[PBEsol on HSE06 geometries] diamond (C), As_C–C_i complex, charge 0, spin 1/2, about Cs symmetry, nucleus: C with 4 C at 1.38 to 1.55 Å, 1.38 Å from the atom with the most spin (remark: its atoms moved far from the named sites): ¹³C Fermi contact term a = -17.6 MHz, b(¹³C) (where A∥ = a + 2b) = -1.92 MHz, net unpaired spin inside the atomic Voronoi polyhedron = 0.011 electrons
[HSE06] 4H-SiC in P6_3mc, no. 186, Mg_Si–P_C complex, 4H polytype, charge 0, spin 1/2, on the quasi-cubic site of C and the quasi-cubic site of Si, about Cs symmetry, nucleus: C with 3 Si at 1.85 to 1.88 Å and 1 Mg at 2.13 Å, with the most spin: ¹³C Fermi contact term a = 50.7 MHz, b(¹³C) (where A∥ = a + 2b) = 52.3 MHz, net unpaired spin inside the atomic Voronoi polyhedron = 0.551 electrons, site-projected net spin of s character (PAW sphere) = 0.017 electrons, l = 1 component of the spin population in the atom's PAW sphere = 0.296 electrons